Computed values

crystal & space group & case & method & remark & result \\
\hline
Pt$_5$Sn$_2$ & P4/mmm & point defect Ni$_{Pt}$ (12-fold site), site fraction 1/20 & GAM & - & DOS within ~0.4 eV of E$_F$ 0.333 states/eV per atom \\
MnAl2 & Fddd & Si substituting for Al, 6.25% Si & HISS & doubtful: the cells may differ in a second way, such as a distortion that only some of them made, so their differences needn't come from the stated change & DOS within ~0.4 eV of E$_F$ 0.403 states/eV per atom; spin polarization near the Fermi level -26.48 %; total spin moment m$_s$ of the cell 30.5 μ_B; largest atomic spin magnetic moment 4.226 μ_B \\